crystal & symmetry & theory & result \\
\hline
thulium copper telluride (TmCuTe$_2$) & No. 156 & r²SCAN+rVV10 & volumetric mass density 7.49 g/cc; decomposition energy (negative if stable) 33 meV/atom \\
sodium lead chloride (Na$_2$PbCl$_6$) & No. 148 & r²SCAN+rVV10 & volumetric mass density 3.31 g/cc; decomposition energy (negative if stable) 21 meV/atom; cohesive energy 2.94 eV atom⁻¹ \\
Ir-In compound IrIn$_2$ & No. 70 & DFT-r2SCAN & volumetric mass density 11.69 g/cc; decomposition energy (negative if stable) 29 meV/atom; cohesive energy 4.23 eV atom⁻¹; density of states at the Fermi energy 0.49 per eV per atom \\
La-Pd-In compound La$_2$Pd$_2$In & No. 127 & DFT-r2SCAN & volumetric mass density 8.09 g/cc; decomposition energy (negative if stable) -27 meV/atom; cohesive energy 4.59 eV atom⁻¹; density of states at the Fermi energy 0.62 per eV per atom \\